First-principles data

| Compound | Symmetry | Functional | Result |
|---|---|---|---|
| FeGaAl | I4mm | r2SCAN meta-GGA | spectral position of the reflectivity minimum 530 nm; minimum reflectance of the dip 49 % |
| Rb₃TaPo₂S₂ | Fmm2 | r2SCAN+rVV10 | E_form -1.08 eV/atom |
| LaYMgIn | F4̄3m | r2SCAN meta-GGA | absorption cross section per unit volume of a small sphere in water from 400 to 700 nm 15 μm²/μm³; absorption cross section per unit volume of a small sphere in water from 700 to 1350 nm 4.3 μm²/μm³ |
| ScNi₂Ge₂ | P4/nmm | r2SCAN meta-GGA | mean net atomic charge of Sc from Bader analysis 1.63 e; mean net atomic charge of Ni from Bader analysis -0.52 e; mean net atomic charge of Ge from Bader analysis -0.29 e |
| CaCoGa₆ | P4/mmm | r2SCAN meta-GGA | absorptive part of the interband relative permittivity at 0.5 eV 80; absorptive part of the interband relative permittivity at 0.75 eV 49; absorptive part of the interband relative permittivity at 1 eV 41; absorptive part of the interband relative permittivity at 1.25 eV 19; absorptive part of the interband relative permittivity at 1.5 eV 14; absorptive part of the interband relative permittivity at 2 eV 26 |
| YGa | Cmcm | r2SCAN meta-GGA | average interband dielectric loss factor ε″ over the 800–2500 nm band 22 |
| Rb2MgI2Cl2 | I4/mmm | r2SCAN+rVV10 | V/N 33.0 Å3/atom |
| Ra₂AgF₈ | Immm | r2SCAN shifted to the HSE06 gap | optical absorption edge at 1 μm⁻¹ (direct transitions only) 3.20 eV; theoretical absorption threshold measured from the band-gap energy 0.40 eV; optical absorption edge at 10 μm⁻¹ (direct transitions only) 4.08 eV; direct contribution to the absorption coefficient at 589 nm 0.00 per μm; ideal solar cell efficiency for a 0.5 μm thick absorber with direct absorption only 3.7 % |
| Hf₃ZrZn₄ | P4/mmm | r2SCAN meta-GGA | Drude plasma energy ħΩ_p 2.29 eV; root-mean-square Fermi velocity 4.16 ×10⁵ m/s; electrical resistivity times electron MFP 41.2 ×10⁻¹⁶ Ω m²; minimum plasma frequency 2.04 eV; ħω_p (max) 2.40 eV; ρ0λ along the best axis 38.4 ×10⁻¹⁶ Ω m² |
| Pt2AuGa4 | C2/m | r2SCAN meta-GGA | PDOS(EF) of platinum 5d orbitals per eV per atom of Pt 0.21; PDOS(EF) of gold 5d orbitals per eV per atom of Au 0.080; PDOS(EF) of gallium 4s orbitals per eV per atom of Ga 0.073; PDOS(EF) of gallium 4p orbitals per eV per atom of Ga 0.36 |
| Ba₂MgBiAs | Cmc2₁ | r2SCAN+rVV10 | elastic stiffness constant C11 68.3 GPa; elastic stiffness constant C12 22.2 GPa; elastic stiffness constant C13 25.4 GPa; elastic stiffness constant C22 52.6 GPa; elastic stiffness constant C23 20.9 GPa; elastic stiffness constant C33 57.0 GPa |
| CaAl2SiO6 | P21/c | HSE06 hybrid DFT | theoretical direct gap Eg^dir 6.28 eV; theoretical band-gap energy (incl. SOC) 6.28 eV |